Computed values

crystal; symmetry; experiment; functional; remark; result
VNbCrO6; P42nm, #102; -; r2SCAN+U; -; "largest atomic moment 2.39 μB; magnetisation 0.49 T; lead of parallel spins over the best other order 13 meV per magnetic atom"
diiron nickel tetraoxide; C2/m, #12; "NiFe2O4 (inverse spinel, Fd-3m): ordered moment 4.86 μB (for Fe, tetrahedral A site, neutron diffraction); NiFe2O4 (spinel, Fd-3m): saturation magnetisation 0.339 T (290 K)"; r2SCAN+U; -; "largest atomic moment 3.90 μB; magnetisation 0.00 T; lead of parallel spins over the best other order -184 meV per magnetic atom"
InZrRuO6; P312; -; r2SCAN+U; -; "largest atomic moment 1.64 μB; magnetisation 0.00 T; lead of parallel spins over the best other order -45 meV per magnetic atom"
In2NiV5; I4/mcm, #140; -; r2SCAN meta-GGA; -; "largest atomic moment 1.53 μB; magnetisation 0.00 T; size of the spin polarisation at Fermi level 0.00 %; lead of parallel spins over the best other order -73 meV per magnetic atom"
WMn2CuO6; P1, #1; -; r2SCAN+U; the magnetic order is undecided; "largest atomic moment 4.13 μB; magnetisation 0.00 T; lead of parallel spins over the best other order -52 meV per magnetic atom"
NiVC; Pma2, #28; -; r2SCAN meta-GGA; the magnetic order is undecided; "largest atomic moment 0.81 μB; magnetisation 0.20 T; size of the spin polarisation at Fermi level 44 %; lead of parallel spins over the best other order 0.0 meV per magnetic atom"
GeRuSiO6; P42nm; -; r2SCAN meta-GGA; -; "largest atomic moment 1.10 μB; magnetisation 0.00 T; lead of parallel spins over the best other order -17 meV per magnetic atom"
D019 GaMn3; -; "ordered moment 2.4 μB (D0_19, for Mn); GaMn3 (D0_19, P63/mmc): saturation magnetisation 0.0591 T (300 K, sputtered film on Ru (0001))"; r2SCAN meta-GGA; -; "largest atomic moment 3.76 μB; magnetisation 0.77 T; size of the spin polarisation at Fermi level 5 %; lead of parallel spins over the best other order -93.9 meV per magnetic atom"